Formula & Symmetry & Method & Remark & Energy relative to the composition-weighted average of CdHg2SeTe2 and ZnHg2SeTe2 in their C2 forms [meV per atom] \\
\hline
ZnCdHg4Se2Te4 & C2, No. 5 & BEEF-vdW & doubtful: it includes the strain energy of another functional's geometry & 0.594 \\